| Compound | Space group | Theory | Volume [Å³/atom] |
|---|---|---|---|
| Sc4N | P4/mmm, No. 123 | DFT (r2SCAN) | 19.3 |
| NiSb3O6 | P42 | r2SCAN+U+rVV10 | 15.5 |
| Y2ScSi2 | P4/mbm | DFT (r2SCAN) | 22.3 |
| Fe9Ni2Ir5 | P4/mmm, No. 123 | DFT (r2SCAN) | 12.9 |
| AcThFe4Ge4 | C2/m, No. 12 | DFT (r2SCAN) | 18.7 |
| Sr5Ni2Pd11 | P-6m2, No. 187 | DFT (r2SCAN) | 19.2 |
| Y3O5 | C2, No. 5 | DFT (r2SCAN) | 15.0 |
| Y4Mg4Co7Ir | Cmm2, No. 35 | DFT-PBEsol | 17.9 |
| SrCuAsF7 | P21/m, No. 11 | DFT (r2SCAN) | 16.5 |
| trirutile magnesium bismuthate | - | DFT (r2SCAN) | 12.7 |
| Zn2In2Se5 | Pm | r2SCAN+rVV10 | 25.3 |
| La2CoN3 | Immm, No. 71 | DFT (r2SCAN) | 14.8 |